First-principles data

Compound	Symmetry	Case	Theory	Remark	Result
CuMnSb	I-4m2	biaxial ε_∥ = +2%, (100) plane	MACE-MPA-0 (machine-learned potential)	-	elastic strain energy 4.239 meV atom⁻¹; mean in-plane stress σ_∥ (positive = tensile) 1.774 GPa
In3GaN3As	P3m1	biaxial ε_∥ = +1%, (11-20) plane	GFN1-xTB (tight binding)	-	elastic strain energy 1.388 meV atom⁻¹; mean in-plane stress σ_∥ (positive = tensile) 1.206 GPa
Zr2TiN3	P21/m	+2% biaxial strain in the (010) plane, other dimensions held	SevenNet-0 (machine-learned potential)	-	elastic strain energy 15.99 meV atom⁻¹; mean in-plane stress σ_∥ (positive = tensile) 10.60 GPa
zinc-blende GaN	-	+2.4% axial strain in the [001] direction	GFN1-xTB (tight binding)	-	elastic strain energy 2.329 meV atom⁻¹; uniaxial tensile stress (negative in compression) 2.429 GPa
Y3Sc2InN6	Cm	biaxial ε_∥ = -2%, (001) plane	PBEsol	-	elastic strain energy 13.29 meV atom⁻¹; mean in-plane stress σ_∥ (positive = tensile) -8.224 GPa
Ba2ZrTiO6	Fm-3m	biaxial ε_∥ = +1%, (001) plane	PBEsol	-	elastic strain energy 2.932 meV atom⁻¹; mean in-plane stress σ_∥ (positive = tensile) 3.386 GPa
AlSn	P-6m2	-3% uniaxial strain along [0001]	PBE	doubtful	elastic strain energy 7.956 meV atom⁻¹
Nb2C	P-3m1	shear strain of +0.75% between the [11-20] and [0001] directions	PET-OMAD-S (machine-learned potential)	-	elastic strain energy 0.102 meV atom⁻¹; shearing stress 0.274 GPa
InGaPAs	P3m1	-1% axial strain in the [0001] direction	PBE	-	elastic strain energy 0.993 meV atom⁻¹; uniaxial tensile stress (negative in compression) -1.214 GPa
CdZnSi2O6	R3	biaxial ε_∥ = +3%, (0001) plane	PET-OMat-S (machine-learned potential)	-	elastic strain energy 25.25 meV atom⁻¹; mean in-plane stress σ_∥ (positive = tensile) 12.00 GPa
CoNi2Ge6	I4/mmm	-1% biaxial strain in the (001) plane	MACE-MPA-0 (machine-learned potential)	-	elastic strain energy 1.855 meV atom⁻¹; mean in-plane stress σ_∥ (positive = tensile) -1.916 GPa
CoZrN2Cl	F222	biaxial ε_∥ = +2.4%, (001) plane	MACE-MPA-0 (machine-learned potential)	doubtful	elastic strain energy 4.370 meV atom⁻¹; mean in-plane stress σ_∥ (positive = tensile) 1.630 GPa